Within DFT-r2SCAN, Ga$_{4}$SiO$_{8}$ [C2/m, No. 12] (T = 600 K) is found to have a lattice thermal conductivity (a) of 3.7 W/(m K), a lattice thermal conductivity (b) of 7.7 W/(m K) and a lattice thermal conductivity (c) of 4.6 W/(m K).
WZn$_{2}$AgO$_{6}$ [P1, No. 1] (T = 300 K) was studied in DFT-r2SCAN, where its lattice thermal conductivity (a) equals 3.5 W/(m K), its lattice thermal conductivity (b) equals 3.2 W/(m K) and its lattice thermal conductivity (c) equals 2.9 W/(m K).
Al$_{4}$BaO$_{7}$ [Pmn2$_{1}$, No. 31] (T = 600 K) was studied in DFT-r2SCAN, where its lattice thermal conductivity (a) equals 1.3 W/(m K), its lattice thermal conductivity (b) equals 1.9 W/(m K) and its lattice thermal conductivity (c) equals 2.2 W/(m K).
BSe [R-3m] (at 600 K) was studied in r2SCAN+rVV10, where its lattice thermal conductivity equals 41 W/(m K), its isotopically pure lattice thermal conductivity equals 59 W/(m K), its lattice thermal conductivity in 100 nm grains equals 23 W/(m K), its lattice thermal diffusivity equals 18 mm²/s, its isochoric heat capacity equals 2.30 MJ/(m³ K) and its heat capacity weighted anharmonic linewidth percent of frequency equals 0.48.
Within DFT-r2SCAN, Zr2FePtSb2 [I-42d] (at 300 K) is found to have a lattice thermal conductivity of 9.5 W/(m K), an isotopically pure lattice thermal conductivity of 9.7 W/(m K), a lattice thermal conductivity in 100 nm grains of 5.8 W/(m K), a lattice thermal diffusivity of 4.9 mm²/s, an isochoric heat capacity of 1.93 MJ/(m³ K) and a heat capacity weighted anharmonic linewidth percent of frequency of 0.56.
Within DFT-r2SCAN, Ca5N2S2 [C2/m] (at 600 K) is found to have a lattice thermal conductivity of 2.2 W/(m K), an isotopically pure lattice thermal conductivity of 2.2 W/(m K), a lattice thermal conductivity in 100 nm grains of 1.8 W/(m K), a lattice thermal diffusivity of 1.1 mm²/s, an isochoric heat capacity of 1.94 MJ/(m³ K) and a heat capacity weighted anharmonic linewidth percent of frequency of 7.6.
MgCu$_{2}$SiSe$_{2}$S$_{2}$ [C2, No. 5] (T = 300 K) was studied in DFT-r2SCAN, where its lattice thermal conductivity (a) equals 4.5 W/(m K), its lattice thermal conductivity (b) equals 4.5 W/(m K) and its lattice thermal conductivity (c) equals 4.8 W/(m K).
Ga$_{2}$(SeO$_{3}$)$_{3}$ (gallium selenite) [P6$_{3}$/m, No. 176] (T = 300 K) was studied in DFT-r2SCAN, where its lattice thermal conductivity equals 5.3 W/(m K), its isotopically pure lattice thermal conductivity equals 5.4 W/(m K), its lattice thermal conductivity in 100 nm grains equals 3.0 W/(m K), its lattice thermal diffusivity equals 3.1 mm²/s, its isochoric heat capacity equals 1.73 MJ/(m³ K) and its heat capacity weighted anharmonic linewidth percent of frequency equals 2.1.